DFT results

Calculations on Zr diffusion along the Σ3 (111)[1-10] symmetric tilt grain boundary in fcc Al with r2SCAN meta-GGA (remark: this method missed its lab check) yield an activation energy for migration of the Zr–vacancy pair on Al sites along [1-10] of 1.44 eV and an activation energy for migration of the Zr–vacancy pair on Al sites along [11-2] of 1.44 eV.